Crystal & Symmetry & System & Functional & Remark & Result \\
\hline
FeScAlCrTe$_{6}$ & P2$_{1}$ & - & r2SCAN+rVV10 & - & formation energy from the elements -0.59 eV/atom \\
Hf$_{3}$Mn$_{2}$RuO & F$\bar{4}$3m & - & DFT-r2SCAN & - & density 11.91 g/cc; energy relative to the most stable decomposition products 91 meV/atom; cohesive energy of the solid 6.01 eV/atom; electronic DOS g(E$_{F}$) 0.57 per eV per atom \\
tetragonal tungsten bronze K$_{2}$TbNb$_{5}$O$_{15}$ & - & - & DFT-HSE06 & 4f moments left out & net magnetic moment μ 0.00 Bohr magnetons per atom \\
CuCd$_{2}$O$_{3}$ & Immm & - & r2SCAN+U & - & shear modulus G 38 GPa; elastic modulus 104 GPa \\
SrHoCuFeO5 & P4mm & (001) surface & r2SCAN+U & may be polar & E$_{surf}$ 1.36 J m-2 \\
Li$_{2}$Sc$_{3}$Cr$_{3}$O$_{6}$(CO$_{3}$)$_{4}$ & P$\bar{1}$ & - & DFT-r2SCAN & - & bulk elastic modulus 76 GPa \\
LaCoGe & I4$_{1}$md & (110) slab & DFT-r2SCAN & - & E$_{surf}$ 1.10 J m-2 \\
Ge$_{2}$MoO$_{7}$ & P2$_{1}$ & - & r2SCAN+rVV10 & - & average volume per atom 12.9 Å³ per atom \\